NaGaSe2 in I-42d | DFT-r2SCAN | calculated band gap: 2.39 eV
trigonal Li2Se2Sr(11-20) in P-3m1, 8.6 Å thick layer | DFT-r2SCAN | ionization energy: 4.95 eV
cubic Laves phase Ir2Np, Hf replacing Np (Hf_{Np}), 1 in every 8 substituted | DFT-PBEsol | lattice constant a: 7.430 Å | mean distance from the doped site to its 16 nearest neighbours: 3.106 Å | change in volume per atom: -0.911 %
orthorhombic InPd3(100) in Pmmn, 6.9 Å thick layer | mBEEF | work function: 4.76 eV
hexagonal NSnY2(11-20) in P63/mmc, 8.7 Å thick layer | DFT-HSE06 | work function: 2.97 eV
rhombohedral As3Cl3SSe2 in R3 | DD-r2SCANH | calculated band gap: 1.72 eV
ClI2InPb, Te replacing I (Te_{I}) in a sheet, with 25% tellurium | DFT (LDA) | calculated gap between filled and empty levels: 0.000 eV
tetragonal AgGa2Se4 in P-42m, Au replacing Ag (Au_{Ag}), 1 in every 4 substituted | DFT (LDA) (remark: doubtful: it includes the strain energy of another functional's geometry) | substitution energy: 0.17 eV
SSb4Te5, neutral missing Te atom (v_{Te}) (site 5 of 5) in a sheet, supercell of 20 atoms | DFT-PBEsol (remark: doubtful) | electron affinity: 4.39 eV
monoclinic Hf3N7NbZr3 in Cm, O replacing N (O_{N}) (site 5 of 7), 1 in every 21 substituted | DFT-PBEsol | density of states within about 0.4 eV of the Fermi level: 0.328 states/eV per atom
tetragonal CoPt2W(100) in I4/mmm, 5.7 Å thick layer | DFT-HSE06 | magnetic moment: 0.49 μB per atom
monoclinic CdGa4P4Se in Cm | DFT-r2SCAN | hole mass (harmonic mean over directions): 0.259 m_e
ZrIr6Al5 in Cmmm | MACE-MPA-0 (machine-learned potential) | volume: 14.5 Å³ per atom
tetragonal Co4NiPt4(100) in I4/mmm, 7.9 Å thick layer | DFT-HSE06 | density of states within about 0.2 eV of the Fermi level: 0.276 states/eV per atom | spin polarisation near the Fermi level: -16.19 %
orthorhombic As3Sc4Se in Cmmm, neutral missing Se atom (v_{Se}), 32-atom supercell, referenced to the pure elements | SG4 (remark: doubtful: it includes the strain energy of another functional's geometry) | formation energy: 4.11 eV
tetragonal Br5IMoRb2 in I4mm, neutral I on the Br site (I_{Br}) (5-fold site), supercell of 36 atoms | DFT-HSE06 | density of states within about 0.4 eV of the Fermi level: 0.018 states/eV per atom | net spin moment of the cell: 8 μB | largest spin moment on one atom: 1.647 μB